Calculated properties

Q: What does r²SCAN+rVV10 give for K<sub>4</sub>Sr<sub>2</sub>SnP<sub>4</sub> in Cc?
A: The calculated E<sub>gap</sub> is 1.12 eV.

Q: What does DFT (r2SCAN) give for Sc<sub>2</sub>Ni<sub>9</sub>In in R-3m?
A: The ρ × λ (worst axis) is 21.5 ×10⁻¹⁶ Ω m² and the degree of spin polarization of the current is 10 %.

Q: What does DFT (r2SCAN) give for Ca<sub>2</sub>La<sub>2</sub>Co in P4/mmm?
A: The D(E<sub>F</sub>) is 0.88 per eV per atom.

Q: What does r²SCAN+rVV10 give for AsSeCl in P3m1?
A: The electron density-of-states effective mass is 0.37 m0, the N<sub>c</sub> at 300 K is 5.6e+18 cm^-3, the energy offset of the second conduction band from the first is 0.75 eV, the hole mass is 0.94 m0, the hole DOS mass m<sub>dh</sub> is 2.6 m0 and the VB effective density of states at 300 K is 1e+20 cm^-3.

Q: What does DFT (r2SCAN) give for Y<sub>2</sub>TaRu<sub>3</sub> in Cmmm?
A: The elastic shear modulus is 73.2 GPa, the elastic modulus is 190 GPa, the Poisson's ratio is 0.30, the volumetric mass density is 10.1 g/cm^3, the bulk modulus is 157 GPa and the universal anisotropy index A^U is 0.39.

Q: What does DFT (r2SCAN) give for Mg3BN3 in P4/mmm?
A: The electron density-of-states effective mass is 0.33 m0, the N<sub>c</sub> at 300 K is 4.7e+18 cm^-3, the energy offset of the second conduction band from the first is 3.94 eV, the hole mass is 0.97 m0, the hole DOS mass m<sub>dh</sub> is 7.2 m0 and the VB effective density of states at 300 K is 4.9e+20 cm^-3.

Task: estimate the r²SCAN+rVV10 result for Rb<sub>4</sub>OBrCl in Cmcm.
Answer: m<sub>e</sub>* along c 0.42 m0, effective electron mass in the a direction 0.42 m0 and b-axis electron effective mass 0.49 m0

Task: estimate the DFT (r2SCAN) result for Hf<sub>3</sub>Co<sub>6</sub>Al<sub>2</sub> in Im-3m.
Answer: cell volume per atom 14.0 Å³ per atom

Q: What does DFT (r2SCAN) give for PuPtGe in Imm2?
A: The ΔH<sub>f</sub> is -1.00 eV per atom.

Task: estimate the r²SCAN+rVV10 result for Rb<sub>2</sub>Nd<sub>2</sub>PaSe<sub>6</sub> in C2/m.
Answer: electron density-of-states effective mass 1.3 m0, N<sub>c</sub> at 300 K 3.9e+19 cm^-3, energy separation to the next conduction band of the same spin 0.01 eV, separation between E<sub>c</sub>↑ and E<sub>c</sub>↓ 0.08 eV, hole DOS mass m<sub>dh</sub> 12 m0 and VB effective density of states at 300 K 1e+21 cm^-3

Task: estimate the r²SCAN+U shifted to the HSE06 gap result for Li3TiV3O8 in C2/m.
Answer: calculated E<sub>onset</sub> − E<sub>g</sub> 0.60 eV, energy at which direct absorption first reaches 10 per micrometre 2.91 eV, coefficient of direct absorption for 589 nm light 0.00 per μm and ideal solar conversion efficiency of a 0.5 micron thick PV cell without phonon-assisted absorption 4.9 %

Task: estimate the r²SCAN+U result for MgMnO<sub>3</sub> in Pnma.
Answer: electron density-of-states effective mass 1.1 m0, N<sub>c</sub> at 300 K 3e+19 cm^-3, energy separation to the next conduction band of the same spin 0.55 eV, hole mass 2.0 m0, hole DOS mass m<sub>dh</sub> 2.8 m0 and VB effective density of states at 300 K 1.2e+20 cm^-3

Task: estimate the r²SCAN+U result for Ba3Cr2O8 in Cc.
Answer: electron density-of-states effective mass 15 m0, N<sub>c</sub> at 300 K 1.5e+21 cm^-3, energy separation to the next conduction band of the same spin 0.00 eV, separation between E<sub>c</sub>↑ and E<sub>c</sub>↓ 0.80 eV, hole mass 9.5 m0 and hole DOS mass m<sub>dh</sub> 4.7 m0

Q: What does r²SCAN+rVV10 give for CuIn<sub>5</sub>Te<sub>8</sub> in C2?
A: The stiffness matrix element C<sub>46</sub> is 0.0 GPa.

Task: estimate the DFT (r2SCAN) result for Sr<sub>2</sub>CuTaO<sub>6</sub> in Fm-3m.
Answer: minimum copper–oxygen bond distance d<sub>min</sub> 1.97 angstrom, minimum tantalum–oxygen bond distance d<sub>min</sub> 1.97 angstrom and minimum strontium–oxygen bond distance d<sub>min</sub> 2.78 angstrom

Q: What does DFT (r2SCAN) give for Pd<sub>5</sub>Cu<sub>2</sub>Au<sub>4</sub> in C2/m?
A: The number of electrons in occupied 4d states per Pd atom is 9.4, the DOS-weighted average of E − E<sub>F</sub> over occupied Pd 4d states is -2.24 eV, the number of electrons in occupied 3d states per Cu atom is 9.8, the DOS-weighted average of E − E<sub>F</sub> over occupied Cu 3d states is -1.99 eV, the number of electrons in occupied 5d states per Au atom is 9.7 and the DOS-weighted average of E − E<sub>F</sub> over occupied Au 5d states is -4.19 eV.

Q: What does r²SCAN+rVV10 give for CsPHS3 in Cm?
A: The b-axis electron effective mass is 0.41 m0, the electron effective mass in a direction tilted 7 degrees from the a axis is 0.45 m0 and the electron effective mass at 7° from the normal to the ab plane is 2.4 m0.

Task: estimate the DFT (r2SCAN) result for Sr<sub>2</sub>Zn<sub>4</sub>InGa<sub>3</sub> in P-4m2.
Answer: free-carrier plasma energy without interband screening 5.85 eV, minimum Drude plasma frequency over polarization directions 5.57 eV, energy of the lowest plasmon mode 12.02 eV, plasmonic figure of merit −ε′/ε″ at 633 nm 0.14, total solar absorptance of an opaque surface 37 % and light transmittance τ<sub>v</sub> of a 10 nm layer 26 %

Q: What does DFT (r2SCAN) give for NaAgBi2S4 in I-4m2?
A: The effective mass of electrons is 0.21 m0.

Task: estimate the DFT (r2SCAN) result for TaRuRhPd in Pmmm.
Answer: DOS at E<sub>F</sub> with SOC 0.64 per eV per atom

Task: estimate the DFT (r2SCAN) result for La<sub>2</sub>RhAl<sub>3</sub> in R-3m.
Answer: 450 nm reflectance 56 %, 550 nm reflectance 60 %, 633 nm reflectance 61 % and 650 nm reflectance 62 %

Task: estimate the r²SCAN+U result for SnMoO<sub>2</sub> in P2/c.
Answer: mean Bader effective charge Q<sub>B</sub> of Sn 0.68 e, mean Bader effective charge Q<sub>B</sub> of Mo 1.93 e and mean Bader effective charge Q<sub>B</sub> of O -1.31 e

Task: estimate the DFT (r2SCAN) result for La<sub>2</sub>VRh<sub>3</sub>As<sub>4</sub> in P-4m2.
Answer: La-site V<sub>zz</sub> -0.99 ×10²¹ V/m², asymmetry parameter of the electric field gradient at La 0.93, magnitude of C<sub>Q</sub>(La) 4.94 MHz, La NQR frequency ν<sub>NQR</sub> (highest line) 0.960 MHz, V-site V<sub>zz</sub> 0.49 ×10²¹ V/m² and asymmetry parameter of the electric field gradient at V 0.00

Task: estimate the DFT (r2SCAN) result for Sc<sub>2</sub>Ni<sub>2</sub>Cu in P4/mbm.
Answer: hyperbolic bandwidth 0.00 eV and mean ε2 over 800–2500 nm (interband only, no Drude term) 37

Q: What does DFT (r2SCAN) give for NiCu5Zn in Cm?
A: The Re(ε) at 633 nm is -12 and the Im(ε) at 633 nm is 16.

Q: What does DFT (r2SCAN) give for Ca<sub>12</sub>Cu<sub>6</sub>In in Im-3 (remark: metallic, and in good metals electrons carry most of the heat)?
A: The K/μ is 2.22, the longitudinal elastic wave velocity (v<sub>l</sub>) is 3.88 km/s, the transverse speed of sound is 2.06 km/s, the average sound velocity is 2.30 km/s, the Debye characteristic temperature is 224 K and the κ<sub>ph</sub>,min is 0.48 W/m-K.

Q: What does r²SCAN shifted to the HSE06 gap give for AgPdZr<sub>2</sub>F<sub>11</sub> in C2/m?
A: The energy at which direct absorption first reaches 1 per micrometre is 3.17 eV, the calculated E<sub>onset</sub> − E<sub>g</sub> is 0.01 eV, the energy at which direct absorption first reaches 10 per micrometre is 4.50 eV, the coefficient of direct absorption for 589 nm light is 0.00 per μm and the ideal solar conversion efficiency of a 0.5 micron thick PV cell without phonon-assisted absorption is 1.6 %.

Q: What does DFT (r2SCAN) give for the 119Sn Mössbauer spectrum of Ba<sub>3</sub>Ga<sub>2</sub>Sn<sub>2</sub> in Immm?
A: The isomer shift at Sn nuclei (CaSnO<sub>3</sub> or SnO<sub>2</sub> standard) is 1.93 mm/s, the quadrupole splitting (QS) at the Sn site is 1.02 mm/s, the Sn-site V<sub>zz</sub> is -11.0 ×10²¹ V/m² and the asymmetry parameter of the electric field gradient at Sn is 0.86.

Task: estimate the DFT (r2SCAN) result for Ac<sub>2</sub>Ag<sub>2</sub>In in Cmmm.
Answer: number of electrons in occupied 5s states per In atom 1.2, DOS-weighted average of E − E<sub>F</sub> over occupied In 5s states -5.35 eV, number of electrons in occupied 5p states per In atom 2.2 and DOS-weighted average of E − E<sub>F</sub> over occupied In 5p states -1.65 eV

Q: What does DFT (r2SCAN) give for PdZn2Al in P63/mmc?
A: The ρ × λ (worst axis) is 16.4 ×10⁻¹⁶ Ω m².

Q: What does r²SCAN+U give for Sr<sub>2</sub>GdMoO<sub>6</sub> in P2<sub>1</sub>/c?
A: The bulk modulus B is 142 GPa.

Task: estimate the DFT (r2SCAN) result for Li2PbRuF8 in C2/m.
Answer: calculated smallest direct band-gap energy E<sub>g</sub>,dir 0.98 eV and calculated E<sub>g</sub>^SOC 0.98 eV